Simulation summary

* product complex of the vapor-phase ligand redistribution SiHF3 + AlH3 → SiH2F2 + AlH2F, multiplicity = 1: ωB97X-D3(BJ) Al-F internuclear distance for the bond formed in going from reactants to products 1.71 Å, Mayer bond order (MBO) of the Al–F bond created during the reaction 0.86
* intermediate structure of the gas-phase ligand exchange HfF4 + Al(N(CH3)2)3 ⟶ Hf(N(CH3)2)F3 + Al(N(CH3)2)2F, 2S+1 = 1, both reactant-side and product-side bonds present: ωB97X-D3(BJ) Al-F internuclear distance for the bond formed in going from reactants to products 1.80 Å, Mayer bond order (MBO) of the Al–F bond created during the reaction 0.69
* product complex of the vapor-phase ligand redistribution Hf(CH3)3F + Al(CH3)3 → Hf(CH3)4 + Al(CH3)2F, multiplicity = 1: ωB97X-D3(BJ) Al-F internuclear distance for the bond formed in going from reactants to products 1.84 Å, Mayer bond order (MBO) of the Al–F bond created during the reaction 0.54